With GGA-PBE, we obtain for the (110) surface of bcc Fe [Im-3m] (5.9 Å film) a density of states within about 0.2 eV of the Fermi level of 1.122 states/eV per atom, a spin polarisation near the Fermi level of -21.32 % and a largest spin moment on one atom of 2.580 μB. With r²SCAN, we obtain for a (100) slab of famatinite-type Cu3SbSe4 (8.6 Å slab) a density of states within about 0.2 eV of the Fermi level of 0.671 states/eV per atom. Calculations on a (110) slab of tetragonal YAgIn [I4mm] (7.4 Å slab) with GGA-PBE yield a density of states within about 0.2 eV of the Fermi level of 0.693 states/eV per atom. Calculations on the (11-20) surface of AlB2-type TaB2 [P6/mmm] (4.6 Å film) with GGA-PBEsol yield a density of states within about 0.2 eV of the Fermi level of 0.322 states/eV per atom. Calculations on a 2D sheet of trigonal VAsBr [P3m1] (layer count 1) with PBE+D3(BJ) yield a density of states within about 0.2 eV of the Fermi level of 0.981 states/eV per atom, a spin polarisation near the Fermi level of 84.36 % and a largest spin moment on one atom of 0.902 μB. Calculations on a (100) slab of tetragonal AuCuBi [P4/nmm] (10.5 Å slab) with GGA-PBE yield a density of states within about 0.2 eV of the Fermi level of 0.366 states/eV per atom. Calculations on a (100) slab of tetragonal Si3CGe2 [I-4m2] (5.5 Å slab) with GGA-PBE yield a density of states within about 0.2 eV of the Fermi level of 0.440 states/eV per atom. With PW91, we obtain for a (100) slab of orthorhombic PdNiGeSi [Pmn21] (3.5 Å slab) a density of states within about 0.2 eV of the Fermi level of 0.507 states/eV per atom. With LDA, we obtain for a (100) slab of orthorhombic CoNiSi4 [Pmmn] (3.8 Å slab) a density of states within about 0.2 eV of the Fermi level of 0.443 states/eV per atom. Calculations on the (100) surface of delta′-Ti2N [I41/amd] (8.2 Å film) with GGA-PBEsol yield a density of states within about 0.2 eV of the Fermi level of 0.637 states/eV per atom. Calculations on tetragonal LaScSb [I4/mmm] with GGA-PBEsol yield a density of states within about 0.2 eV of the Fermi level of 1.468 states/eV per atom. Calculations on trigonal Ga3PAsSb [P3m1] with r²SCAN yield a density of states within about 0.2 eV of the Fermi level of 0.013 states/eV per atom. Calculations on PdNiSi2 [Pmc21] with GGA-PBEsol yield a density of states within about 0.2 eV of the Fermi level of 0.275 states/eV per atom. Calculations on the (010) surface of PtNiGe2 [Pmc21] (12.1 Å film) with GGA-PBEsol yield a density of states within about 0.2 eV of the Fermi level of 0.524 states/eV per atom. Calculations on tetragonal LaNiBN [P4/nmm] with GGA-PBE yield a density of states within about 0.2 eV of the Fermi level of 0.450 states/eV per atom. Calculations on cubic TlAs [F-43m] with r²SCAN (remark: doubtful) yield a density of states within about 0.2 eV of the Fermi level of 0.050 states/eV per atom. Calculations on orthorhombic Hf2GaSi [Pmn21] with r²SCAN yield a density of states within about 0.2 eV of the Fermi level of 0.426 states/eV per atom. Calculations on AgCuIn6 [C2/m] with GGA-PBEsol yield a density of states within about 0.2 eV of the Fermi level of 0.368 states/eV per atom. With WC, we obtain for the (11-20) surface of MnZnO2 [P-6m2] (7.1 Å film) (remark: not the ground state) a density of states within about 0.2 eV of the Fermi level of 0.135 states/eV per atom, a spin polarisation near the Fermi level of 74.58 % and a largest spin moment on one atom of 4.611 μB. With r²SCAN+D3(BJ), we obtain for the (110) surface of AuAlGa [F-43m] (4.3 Å film) a density of states within about 0.2 eV of the Fermi level of 0.422 states/eV per atom. With GGA-PBE, we obtain for the (100) surface of Na2Au [I4/mcm] (14.8 Å film) (remark: doubtful) a density of states within about 0.2 eV of the Fermi level of 0.324 states/eV per atom. Calculations on a (001) slab of MnP-type iridium monosilicide [Pnma] (12.5 Å slab) with GGA-PBE yield a density of states within about 0.2 eV of the Fermi level of 0.476 states/eV per atom. With r²SCAN, we obtain for a (010) slab of orthorhombic Ta2NbCN2 [Amm2] (4.6 Å slab) a density of states within about 0.2 eV of the Fermi level of 0.980 states/eV per atom. With GGA-PBE, we obtain for a (100) slab of monoclinic TiNbGe2Si2 [C2] (8.5 Å slab) (remark: doubtful: the k-mesh, or the interpolation on it, may be too coarse) a density of states within about 0.2 eV of the Fermi level of 0.586 states/eV per atom. With r²SCAN+rVV10, we obtain for a (10-10) slab of hcp cadmium metal (7.6 Å slab) (remark: doubtful) a density of states within about 0.2 eV of the Fermi level of 0.398 states/eV per atom. With LDA, we obtain for a (111) slab of cubic AuSn2 [Fm-3m] (3.8 Å slab) (remark: doubtful) a density of states within about 0.2 eV of the Fermi level of 0.563 states/eV per atom. Calculations on a (110) slab of β-nickel monoaluminide (8.2 Å slab) with GGA-PBE yield a density of states within about 0.2 eV of the Fermi level of 0.509 states/eV per atom. With GGA-PBE, we obtain for tetragonal tungsten disilicide (remark: doubtful) a density of states within about 0.2 eV of the Fermi level of 0.090 states/eV per atom. Calculations on a (001) slab of orthorhombic WMo2 [Fmmm] (6.7 Å slab) with GGA-PBE yield a density of states within about 0.2 eV of the Fermi level of 0.987 states/eV per atom. Calculations on tetragonal Hf3TiCN3 [P4mm] with GGA-PBE yield a density of states within about 0.2 eV of the Fermi level of 0.326 states/eV per atom, a shear modulus (Hill average) of 172.3 GPa, a Young's modulus (Hill average) of 421.6 GPa, an elastic constant C11 of 478.7 GPa, an elastic constant C12 of 182.0 GPa and an elastic constant C13 of 108.0 GPa. With vdW-DF, we obtain for the (111) surface of fluorite-type CoSi2 [Fm-3m] (12.4 Å film) a density of states within about 0.2 eV of the Fermi level of 0.537 states/eV per atom. Calculations on the (11-20) surface of Pd2BiSb [P-6m2] (10.5 Å film) with GGA-PBEsol yield a density of states within about 0.2 eV of the Fermi level of 0.529 states/eV per atom.